With HSE06@PBE, we obtain for a free-standing 2D crystal of monoclinic ordered GaSe₀.₅S₀.₅ (space group C2/m, No. 12) (1 layer) a calculated lowest direct band-gap energy E_dir of 3.142 eV. With PBEsol, we obtain for the (010) surface of orthorhombic AlIn₂PSb₂ (space group Imm2, No. 44) (11.0 Å film) a calculated lowest direct band-gap energy E_dir of 0.348 eV. Calculations on the (100) surface of HfTiO4 (space group C2/m) (15.4 Å film) with r²SCAN+rVV10 yield a calculated lowest direct band-gap energy E_dir of 2.882 eV. Calculations on the (11-20) surface of delafossite LaCuO2 (space group R-3m) (5.8 Å film) with LDA yield a calculated lowest direct band-gap energy E_dir of 1.640 eV. With HSEsol, we obtain for trigonal ordered Cd₀.₅Hg₀.₅S₀.₅Se₀.₅ (space group P3m1, No. 156) a calculated lowest direct band-gap energy E_dir of 0.561 eV. With r²SCAN+D3(BJ), we obtain for In6Se5S (space group Cm) a calculated lowest direct band-gap energy E_dir of 0.901 eV. With PBE, we obtain for the (010) surface of monoclinic Al₂ScInO₆ (space group P2₁/c, No. 14) (7.7 Å film) a calculated lowest direct band-gap energy E_dir of 1.608 eV. Calculations on rhombohedral InLiO₂ (space group R-3m, No. 166) with PBE yield a calculated lowest direct band-gap energy E_dir of 2.587 eV.